Simulation summary

According to transition-state theory on RPBE//r2SCAN+rVV10, the reaction O-GaEt2* + N2H4 → O-GaEt(NHNH2)* + C2H6 (co-reactant's ligand exchange; following O-H* + GaEt3 → O-GaEt2* + C2H6; the grafted Ga is bonded to one O and one OH of the surface) on α-cristobalite SiO₂(101) with a single-silanol density of 4.9 nm⁻² (1.63 nm² cell) (remark: r2SCAN+rVV10 missed its lab check on barriers) has a log10 of the rate constant of crossing the barrier in s⁻¹ (from the adsorbed state, 100 °C) of -3.3, a log10 of the rate constant of crossing the barrier in s⁻¹ (from the adsorbed state, 200 °C) of 0.1, a log10 of the rate constant of crossing the barrier in s⁻¹ (from the adsorbed state, 300 °C) of 2.3 and a log10 of the rate constant of crossing the barrier in s⁻¹ (from the adsorbed state, 400 °C) of 3.9.